First-principles data

| Compound | Space group | System | Functional | Remark | Result | experimental value |
|---|---|---|---|---|---|---|
| 4H-ZnS | - | Pt at the Zn position (Pt_Zn) (site 1 of 2), 1 in 16 | r²SCAN | - | lattice parameter a 3.820 Å; c-axis length 12.44 Å; average nearest-neighbor distance at the 4-coordinate dopant site 2.373 Å; relative change in mean atomic volume 0.334 % | - |
| AlBSb2 | I-42d | - | PBEsol | - | volume 24.6 A^3/atom | - |
| Sc5Si2Te | Fmmm, orthorhombic | neutral Te-on-Sc antisite defect (Te_Sc) (9-fold site), 32-atom cell | r²SCAN | - | density of states N(E) averaged over approximately EF ± 0.4 eV 1.000 states/eV per atom | - |
| Sr2Sb | I4/mmm, tetragonal | - | r²SCAN | - | lattice parameter a 5.051 Å; c-axis length 17.80 Å | a = 5, c = 17.41 Å (X-ray diffraction) |
| Nb4NiInC2 (11-20) | P-6m2, hexagonal | 6.2 Å film | HISS | doubtful: it includes the strain energy of another functional's geometry | surface energy 2.50 J m-2 | - |
| KAuCl2 | C2/m | (100) surface, 12.2 Å film | WC | - | EA 2.65 eV | - |
| ZrNiCu4 | F-43m, cubic | - | HSE06 | - | E_f -0.12 eV per atom | - |
| Chevrel-phase Mo3S4 | - | Nb at the Mo position (Nb_Mo), 1 in 12 | HSE06 | - | calculated highest occupied to lowest unoccupied eigenvalue gap 0.000 eV | - |